## La substituted at the Ru position in non-crystalline Ru70Ta30, mean over sites
PBEsol on r2SCAN geometries results
remark: not checked against measurements; a learned potential made the glass; some hops differ from the host atom's; only 1 site gave a value; sites were chosen for an easy hop of the host's atom
binding energy with an adjacent ruthenium vacancy, positive when binding is favorable: 2.46 eV

## V substituted at the Ru position in non-crystalline Ru46W28N26, mean over sites
PBEsol on r2SCAN geometries results
remark: not checked against measurements; a learned potential made the glass; some hops don't start from their lowest state; some hops differ from the host atom's; only 2 sites gave a value; sites were chosen for an easy hop of the host's atom
binding energy with an adjacent ruthenium vacancy, positive when binding is favorable: 0.06 eV